Compound  Case  Theory  Remark  Fraction of the bulk out-of-plane polarization retained at the center of the film [%]
wurtzite Al₀.₆₇Sc₀.₃₃N(0001) capacitor with short-circuited Mo(110) electrodes  8 cation planes thick, ordered alloy with zigzag chains of the rarer cation, bcc Mo strained to fit the film, single domain, with In in place of all the outermost cations at its top interface, polarized away from the top interface  r²SCAN+rVV10  not checked against measurements; an interface reacted  98